DFT results

Sb3NS3 (space group P63/m, No. 176); r2SCAN+rVV10 shifted to the HSE06 gap; direct absorption onset at α = 10 μm⁻¹ 1.32 eV; absorption coefficient at 589 nm from direct transitions 33 per μm; photovoltaic efficiency limit of a 0.5 μm film from direct optical transitions 31.9 %
K4LiNp3O12 (space group Im-3m, No. 229); r2SCAN shifted to the HSE06 gap; direct absorption onset at α = 10 μm⁻¹ 4.56 eV; absorption coefficient at 589 nm from direct transitions 0.00 per μm; photovoltaic efficiency limit of a 0.5 μm film from direct optical transitions 0.3 %
Ra2GdBiO6 (space group R-3, No. 148); r2SCAN shifted to the HSE06 gap; direct absorption onset at α = 10 μm⁻¹ 4.18 eV; absorption coefficient at 589 nm from direct transitions 0.00 per μm; photovoltaic efficiency limit of a 0.5 μm film from direct optical transitions 0.2 %
antiperovskite lithium oxide bromide; r2SCAN shifted to the HSE06 gap; direct absorption onset at α = 10 μm⁻¹ 6.53 eV; absorption coefficient at 589 nm from direct transitions 0.00 per μm; photovoltaic efficiency limit of a 0.5 μm film from direct optical transitions 0.0 %